Computed values

According to DD-PBE0 on HSE06 geometries, a W-for-In substitution paired with an In vacancy (W_In–V_In) in InGaZnO₄ in P2/m (Ga and Zn ordered in rows, charge +1, spin 1/2, on the In site with 6 O at a mean 2.19 Å and the In site with 6 O at a mean 2.19 Å, about C1 symmetry, nucleus: Zn with 5 O at 1.97 to 2.20 Å, 2.02 Å from the atom with the most spin) has a quadrupole coupling eQVzz/h of ⁶⁷Zn of -6.49 MHz and a net spin on the atom (in its Voronoi cell) of 0.007 electrons.
According to HISS, non-defect Si–Si bond near the interface of Si(001) covered by Si₄O₅N₂ (1.0 Å into the Si from interface 1, total charge 0, reaction: Si-Si + H2 → Si-H + H-Si) (remark: one path at one site in one model; not checked against measurements) has an energy of the initial state relative to the neutral site alone and H2 in the gas of -0.01 eV, an energy of the transition state relative to the neutral site alone and H2 in the gas of 2.33 eV and an energy of the final state relative to the neutral site alone and H2 in the gas of 0.40 eV.
According to HSE06 on r²SCAN geometries, an extra Na atom in hydrogenated amorphous silicon carbonitride (SiCN:H) with 39% H (Fermi level at mid-gap) (remark: not checked against measurements; the glass is a bond-switching model) has a most stable charge state of 1 e.
At the CCSD(T)//ωB97X-D3(BJ) level, the gas-phase dissociative ionization e⁻ + GeH3Ph → GeH3 + Ph⁺ + 2 e⁻ (remark: not checked against measurements) shows a thermochemical threshold energy at 0 K of 12.01 eV.
According to RPA+rSE@PBEsol//r²SCAN+rVV10, acetic acid adsorbed on fluorinated monoclinic HfO2(-111), with 18.3 F per nm² (intact molecule, surface coverage 0.76 nm^-2) (remark: not checked against measurements; the surface is metastable, as it has a lower form; a bond of the surface opens) has an adsorption energy (negative if bound) of -1.42 eV.
At the HSE06 level, substitutional Cr on the Mo site next to Te vacancy in freestanding 2H-MoTe₂ monolayer (remark: such values missed their lab check) shows a transition level above valence band (+1/0) of 0.24 eV, a transition level below conduction band (+1/0) of 1.33 eV, a transition level relative to the vacuum level (+1/0) of -4.97 eV, a transition level above valence band (0/-1) of 0.98 eV, a transition level below conduction band (0/-1) of 0.59 eV and a transition level relative to the vacuum level (0/-1) of -4.23 eV.
According to HSE06 ΔSCF, an added F atom (bonded to 3 Al at 1.75 to 2.07 Å; 1.1 Å into the amorphous Al2O3 from the interface at the N face (000-1) of Al0.25Ga0.75N) at an O vacancy with added 2 F (charge 0; 1.2 Å into the amorphous Al2O3 from the interface at the N face (000-1) of Al0.25Ga0.75N) in a stack of Al2O3 on Al0.25Ga0.75N(0001) (remark: atoms' shifts narrowly missed their lab check; one small model of the interface; the glass has partly ordered) has a core-level F 1s binding energy (from the valence band maximum of Al0.25Ga0.75N, calibrated to one measured line) of 684.73 eV.
According to harmonic transition-state theory on optB88-vdW//rev-vdW-DF2, the dissociation of adsorbed N₂H₄ into adsorbed NH₂NH and H on Cl-precovered Rh(111) (6.0 Cl atoms per nm²) (slab cell with a surface area of 1.01 nm²) (remark: the same calculation in rev-vdW-DF2 missed its lab check on clean surfaces' barriers; any barrier to entering the layer is left out) has a log10 of the reaction probability per collision from the gas (300 °C, if the layer doesn't block it) of 0.0.